First-principles data

formula; case; method; remark; lowest principal value of the saddle's elastic dipole less the ground state's orientation average (positive if it expands the crystal) [eV]; middle principal value of the saddle's elastic dipole less the ground state's orientation average (positive if it expands the crystal) [eV]; highest principal value of the saddle's elastic dipole less the ground state's orientation average (positive if it expands the crystal) [eV]
wurtzite BeO; vacancy-mediated N diffusion on the O sublattice, path: the lowest for long-range travel within one plane, charge +1; PBEsol; "a rival form or path lies close; not checked against measurements"; -7.5; 2.7; 8.1
m-HfO2; S(i) diffusion, path: the lowest for long-range travel within one plane, charge +2; r²SCAN; "a rival form or path lies close; not checked against measurements"; -1.3; 9.2; 22.0